DFT results

KGe2N3 in Cmc2_1, orthorhombic by r2SCAN+rVV10 → density ρ 4.83 g/cc, E_hull (compound itself excluded from the hull) -91 meV/atom, cohesive energy 4.24 eV per atom
CdBi2 in Pnnm, orthorhombic by r2SCAN+rVV10 → plasma frequency along the a axis 4.76 eV, plasma frequency along the b axis 4.60 eV, c-axis plasma frequency 7.81 eV, largest plasma energy ħω_p along any direction 7.81 eV
Mg2CdO3 in Cmc2_1, orthorhombic by DFT-HSE06 → net spin moment 0.0 μB/atom
ferroelectric orthorhombic hafnium oxide, gap: G0W0, wavelength: 532, thickness: 500 by G₀W₀@r2SCAN → theoretical G₀W₀ quasiparticle gap to which the spectrum is aligned 6.52 eV [experiment: HfO2 (monoclinic, P21/c): band gap 5.7 eV]
NaScSi2O6 in C2/c by DFT-HSE06 → lattice contribution to the a-axis thermal conductivity at 300 K (HSE06 + BTE) 3.71 W/(m K), BTE-calculated LTC along the b axis at 300 K using HSE06 3.53 W/(m K), c-axis lattice thermal conductivity at 300 K from the Boltzmann transport equation with HSE06 6.41 W/(m K), Λ_50 at 300 K (phonon BTE, HSE06) 9.3 nm, average lattice thermal conductivity without isotope scattering at 300 K from the Boltzmann transport equation using HSE06 4.54 W/(m K), relative contribution of four-phonon processes to the scattering of heat-carrying modes at 300 K, from the Boltzmann transport equation with HSE06 14.0 %
HgCd4Te5 in R3m by AMSET without the carriers' screening of phonons (r2SCAN's bands fitted to HSE06's, with spin-orbit coupling) → Fröhlich scattering fraction for electrons in the impurity-free crystal at 300 K 97 %, ratio of the maximum n-type power factor along the best axis to the worst-axis power factor at the same carrier concentration (AMSET, 300 K) 1.4, n-type PF_max at 300 K (AMSET, best axis) 3.5 μW/(cm K²), electrical conductivity at an electron concentration of 10¹⁹ cm⁻³ and 300 K (AMSET) 614 S/cm, μ_e (n = 10¹⁹ cm⁻³, 300 K, AMSET) 383 cm² V⁻¹ s⁻¹
Ca3Ag2In9 in Immm, orthorhombic by DFT-r2SCAN → B_0 51 GPa
Ga4GeAs2Te in I-42m by HSE06+D3 → formation energy from the elements -0.3 eV per atom